Simulation summary

strained cells' stresses (r²SCAN) gives monoclinic ZnCu2SiTeSe3 (Cm, No. 8) a longitudinal modulus M passed to AMSET of 107 GPa. DFT-r2SCAN predicts that orthorhombic Al5P3Se3(1 3 2) surface (Pmm2, No. 25) has a γ_surf of 0.82 J m-2. perturbation theory (r²SCAN) predicts that trigonal SnZrSe4 (P-3m1, No. 164) (temperature: 900, bands: hse06, carriers: electrons, doping: 19) has an ε∞ used in AMSET of 8.8. r²SCAN+rVV10 predicts that defect chalcopyrite In2CdTe4 (I-4, No. 82) has a theoretical density of 5.73 g cm⁻³, an energy above the convex hull of competing phases of -18 meV per atom and an E_coh of 2.85 eV atom⁻¹. Measurements on it find a density of 5.9 g/cm³ (defect chalcopyrite). DFT-r2SCAN predicts that orthorhombic CoHoGe (Pnma, No. 62) has a ΔHf of -0.66 eV atom⁻¹. DFT-HSE06 predicts that orthorhombic ScBiO4 (P21212, No. 18) has a ΔHf of -1.96 eV atom⁻¹. r²SCAN+rVV10 predicts that tetragonal AlAgSiTe4 (I-4, No. 82) has a modulus of rigidity (G) of 19 GPa and an elastic modulus of 49 GPa. r²SCAN+rVV10 gives CaAg6Ge2 (P-3m1) a signed spin polarisation of the current (majority +, minority −) of 0.00 %, an rms electron velocity at the Fermi level of 7.81 10⁵ m/s, a lowest Drude plasma frequency in any crystal direction of 2.17 eV, a resistivity–mean free path product of 18.4 10⁻¹⁶ Ω m², a best-axis ρλ product of 13.3 10⁻¹⁶ Ω m² and a ρ × λ (worst-case axis) of 82.0 10⁻¹⁶ Ω m². anisotropic Eliashberg theory in r²SCAN gives ScZr7 (Immm) a r2SCAN superconducting critical temperature from the anisotropic Eliashberg equations with any spin–orbit coupling (SOC) correction applied of 0.0 K. a fit to the RPA's screening (on r²SCAN's bands) predicts that tetragonal ordered Mg0.5Zn0.5Te (P-4m2, No. 115) has a screening wave vector of 1.13 Å⁻¹. DFT-r2SCAN gives hexagonal Cu2MgLa (P63/mmc, No. 194) a bulk elastic modulus of 58 GPa. Boltzmann equation in PBEsol predicts that tetragonal Ga4MnZnS8 (P-4, No. 81) (temperature: 300) (remark: without scattering by spins) has a directionally averaged lattice thermal conductivity κl at 300 K from the phonon BTE with PBEsol force constants of 9.96 W/mK, a PBEsol Boltzmann-transport lattice thermal conductivity κl along the lowest-κ direction at 300 K of 8.88 W/mK and a ratio of κph in the most conductive direction to that in the least conductive (300 K, Boltzmann equation, PBEsol) of 1.36.